Calculated properties

amorphous SiO2 with 4.1 Si-CH3 per nm², C atom (in CHF2; bonded to H and 2 F, and to C of the surface) of reacted CF2 (turned into CHF2 (with H from the slab, on C)), coverage 0.69 per nm² by PBEsol ΔSCF on r²SCAN+rVV10 geometries (remark: not checked against measurements; one small patch, and a learned potential made the glass; other products may be lower) -> core-level C 1s binding-energy shift (relative to C bonded to 2 F in gaseous CF2) -3.68 eV